Simulation summary

compound	symmetry	functional	D(E) averaged from about 0.2 eV below to about 0.2 eV above E<sub>F</sub> [states/eV per atom]
LaRh<sub>2</sub>Ga<sub>2</sub>	No. 129	r2SCAN+rVV10	0.491